{"formula": "cubic Y4GaAl12", "sg": "Im-3m, cubic", "xc": "r2SCAN", "mean Bader basin volume (Y) [Å³]": 16.5, "mean Bader basin volume (Ga) [Å³]": 26.3, "mean Bader basin volume (Al) [Å³]": 19.9}
{"formula": "tetragonal Ta2Co", "sg": "I4/mcm, tetragonal", "xc": "r2SCAN", "mean Bader basin volume (Ta) [Å³]": 15.9, "mean Bader basin volume (Co) [Å³]": 14.2}
{"formula": "WAl12", "sg": "Im-3", "xc": "r2SCAN", "mean Bader basin volume (W) [Å³]": 40.7, "mean Bader basin volume (Al) [Å³]": 14.5}
{"formula": "orthorhombic MgCoBO4", "sg": "Pnma, orthorhombic", "xc": "r2SCAN+U", "mean Bader basin volume (Mg) [Å³]": 4.6, "mean Bader basin volume (Co) [Å³]": 7.4, "mean Bader basin volume (B) [Å³]": 1.2, "mean Bader basin volume (O) [Å³]": 11.8}
{"formula": "orthorhombic YFe2AlC", "sg": "Cmcm, orthorhombic", "xc": "r2SCAN", "mean Bader basin volume (Y) [Å³]": 14.0, "mean Bader basin volume (Fe) [Å³]": 16.8, "mean Bader basin volume (Al) [Å³]": 10.3, "mean Bader basin volume (C) [Å³]": 14.0}
{"formula": "monoclinic CrPd8Pt2", "sg": "C2/m, monoclinic", "xc": "r2SCAN", "mean Bader basin volume (Cr) [Å³]": 10.5, "mean Bader basin volume (Pd) [Å³]": 15.0, "mean Bader basin volume (Pt) [Å³]": 16.6}
{"formula": "tetragonal La3AgIn12", "sg": "P4/mmm, tetragonal", "xc": "r2SCAN", "mean Bader basin volume (La) [Å³]": 24.0, "mean Bader basin volume (Ag) [Å³]": 21.9, "mean Bader basin volume (In) [Å³]": 27.0}
{"formula": "C12H11BrN2O", "sg": "P-1", "xc": "r2SCAN+rVV10", "mean Bader basin volume (C) [Å³]": 9.8, "mean Bader basin volume (H) [Å³]": 6.3, "mean Bader basin volume (O) [Å³]": 16.7, "mean Bader basin volume (N) [Å³]": 13.8, "mean Bader basin volume (Br) [Å³]": 37.4}
{"formula": "Ag6Se2S", "sg": "P42/mnm", "xc": "r2SCAN", "mean Bader basin volume (Ag) [Å³]": 22.2, "mean Bader basin volume (Se) [Å³]": 28.5, "mean Bader basin volume (S) [Å³]": 19.6}
{"formula": "KAc2RuO5", "sg": "P4/mbm", "xc": "r2SCAN", "mean Bader basin volume (K) [Å³]": 19.6, "mean Bader basin volume (Ac) [Å³]": 20.9, "mean Bader basin volume (Ru) [Å³]": 18.9, "mean Bader basin volume (O) [Å³]": 14.8}
{"formula": "Sr3Ge3Si", "sg": "C2/m", "xc": "r2SCAN", "mean Bader basin volume (Sr) [Å³]": 21.1, "mean Bader basin volume (Ge) [Å³]": 32.8, "mean Bader basin volume (Si) [Å³]": 24.4}
{"formula": "Sr4InSi", "sg": "C2/c", "xc": "r2SCAN", "mean Bader basin volume (Sr) [Å³]": 26.3, "mean Bader basin volume (In) [Å³]": 80.9, "mean Bader basin volume (Si) [Å³]": 44.0}
{"formula": "Pt6Cu5B", "sg": "Immm", "xc": "r2SCAN", "mean Bader basin volume (Pt) [Å³]": 16.5, "mean Bader basin volume (Cu) [Å³]": 10.1, "mean Bader basin volume (B) [Å³]": 6.7}
{"formula": "tetragonal TaV4Mo5", "sg": "P4/mmm, tetragonal", "xc": "r2SCAN", "mean Bader basin volume (Ta) [Å³]": 15.0, "mean Bader basin volume (V) [Å³]": 10.9, "mean Bader basin volume (Mo) [Å³]": 17.9}
{"formula": "Ca2Pt4CuSn3", "sg": "P-4m2", "xc": "r2SCAN", "mean Bader basin volume (Ca) [Å³]": 14.1, "mean Bader basin volume (Pt) [Å³]": 25.7, "mean Bader basin volume (Cu) [Å³]": 14.6, "mean Bader basin volume (Sn) [Å³]": 20.7}
{"formula": "Tutton salt Cs2Fe(SO4)2·6H2O", "xc": "r2SCAN+U", "mean Bader basin volume (Cs) [Å³]": 36.6, "mean Bader basin volume (Fe) [Å³]": 9.9, "mean Bader basin volume (H) [Å³]": 1.7, "mean Bader basin volume (S) [Å³]": 3.6, "mean Bader basin volume (O) [Å³]": 17.9}